Computed values

monoclinic sodium tripolyphosphate [C2/c] / r2SCAN meta-GGA / m*_DOS (electrons) 0.52 m_0 / conduction band effective density of states N_c at 300 K 9.3e+18 per cm³ / energy separation between the two lowest conduction bands 1.16 eV / effective mass of holes 13 m_0 / m_h* (DOS) 17 m_0 / N_v at 300 K 1.7e+21 per cm³
monoclinic Li2V6O13 [C2/m] / r²SCAN+U / spectral extent of optical hyperbolicity 0.22 eV / mean interband ε″ (800–2500 nm) 3.3
La2Ir3Si5 [Ibam] / r2SCAN meta-GGA / mean Bader effective charge Q_B of La 1.56 e / mean Bader effective charge Q_B of Ir -1.68 e / mean Bader effective charge Q_B of Si 0.38 e
tetragonal Ca2MgO2Br2 [I4/mmm] / r²SCAN+rVV10 / energy separation between the two highest valence bands 0.47 eV
Ca3MgIn2 [P4/mmm] / r2SCAN meta-GGA / C_abs/V of a small sphere in water (400–700 nm) 27 μm²/μm³ / C_abs/V of a small sphere in water (700–1350 nm) 6.6 μm²/μm³
tetragonal RbMgH2F [P4/mmm] / HSE06 hybrid DFT / computed minimum direct energy gap 5.12 eV / bandgap calculated with spin–orbit coupling (SOC) 3.85 eV
orthorhombic Ba3Cu2Ga9 [Immm] / r2SCAN meta-GGA / spectral extent of optical hyperbolicity 0.00 eV / mean interband ε″ (800–2500 nm) 38
tetragonal MgZr3Pd12 [P4/mmm] / r2SCAN meta-GGA / interband part of Im ε(ω) at a photon energy of 3 eV 17 / interband part of Im ε(ω) at a photon energy of 5 eV 8.3
monoclinic titanium trisulfide [P2_1/m] / r²SCAN+rVV10 / mean Bader effective charge Q_B of Ti 1.79 e / mean Bader effective charge Q_B of S -0.60 e
tetragonal Ag9GaAl2 [P4/mmm] / r2SCAN meta-GGA / silver 4d density of states at the Fermi energy per eV per silver atom 0.050 / gallium 4s density of states at the Fermi energy per eV per gallium atom 0.094 / gallium 4p density of states at the Fermi energy per eV per gallium atom 0.57 / aluminum 3p density of states at the Fermi energy per eV per aluminum atom 0.53
trigonal CaMn(PO4)2 [P-3] / r²SCAN+U / B/G 1.57 / longitudinal speed of sound 6.07 km s⁻¹ / shear sound velocity 3.56 km s⁻¹ / average sound velocity 3.95 km s⁻¹ / T_Debye 526 K / minimum lattice thermal conductivity 1.5 W/(m K)
monoclinic Ba4In3 [C2/c] / r2SCAN meta-GGA / mean Bader effective charge Q_B of Ba 0.96 e / mean Bader effective charge Q_B of In -1.28 e
Mg3Au4 [I4/mmm] / r2SCAN meta-GGA / gold 5d density of states at the Fermi energy per eV per gold atom 0.047
V3CrC [C2/m] / r2SCAN meta-GGA / K_0 183 GPa
monoclinic Mg4Pt2Ga3 [C2/m] / r2SCAN meta-GGA / ρλ along the worst axis 26.5 ×10⁻¹⁶ Ω m²
monoclinic NaYZrS4 [P2/m] / r²SCAN shifted to the HSE06 gap / long-wavelength limit of the optical refractive index n_∞ 2.43 / clamped-ion dielectric permittivity ε(∞) 5.90 / index of refraction n for 589 nm light 2.67 / birefringence Δn at long wavelengths 0.298 / birefringence Δn at 589 nm 0.436 / E_onset (direct absorption, α = 1/μm) 3.02 eV